DFT results

Q: What does DFT (r2SCAN) give for LiCa7Cu8O16(1 1 2) (Cm)?
A: The surface energy is 1.08 J/m².

Task: estimate the r2SCAN+rVV10 result for the (011) surface of Li3SbSe4 (Pna21).
Answer: surface energy 0.36 J/m²

Q: What does DFT (r2SCAN) give for NaAu3Hf2O6(1 0 0) (C2/m)?
A: The surface energy is 0.79 J/m².

Q: What does r2SCAN+rVV10 give for HgGeSe(1 0 0) (P2_1/m)?
A: The surface energy is 0.37 J/m².